First-principles data

[hybrid DFT (HSE06)] rock-salt magnesium selenide, bromine at the selenium position (remark: further charges may be stable): (+1/0) defect level above the top of the valence band = 2.64 eV, (+1/0) defect level below the bottom of the conduction band = 0.01 eV
[hybrid DFT (HSE06)] ordered Hg0.25Cd0.75Te (#121), native cadmium interstitial (remark: further charges may be stable): (+2/+1) defect level above the top of the valence band = 1.12 eV, (+2/+1) defect level below the bottom of the conduction band = 0.03 eV, (+1/0) defect level above the top of the valence band = 1.15 eV, (+1/0) defect level below the bottom of the conduction band = 0.00 eV